First-principles data

| crystal | system | functional | remark | result |
|---|---|---|---|---|
| amorphous indium gallium zinc oxide with an atomic ratio of In:Ga:Zn = 2:1:1 | Zn atom (bonded to 4 O; to 5 O without the defect; 2.39 Å from the defect) at an O vacancy (charge +2; the missing O was bonded to 2 In and 2 Zn; nearest metals Zn at 2.2 Å, Zn at 2.4 Å, In at 2.5 Å, In at 2.7 Å and Ga at 2.9 Å) | LAK on r2SCAN geometries | such values missed their lab check; a learned potential made the glass; includes a lasting rearrangement of the glass | C_Q(⁶⁷Zn) 42.7 MHz |
| amorphous indium gallium zinc oxide with an atomic ratio of In:Ga:Zn = 1:2:1 | Zn atom (bonded to 4 O; 2.70 Å from the defect) at interstitial H (charge -1; as H on metal; nearest metals Ga at 1.7 Å, Zn at 1.7 Å, Ga at 2.5 Å, Zn at 2.7 Å and Ga at 3.0 Å) | r2SCAN | such values missed their lab check; a learned potential made the glass; usually not the lowest form at this charge; includes a lasting rearrangement of the glass; the sign means little, as η is near 1 | C_Q(⁶⁷Zn) 22.0 MHz; EFG asymmetry parameter η 0.92 |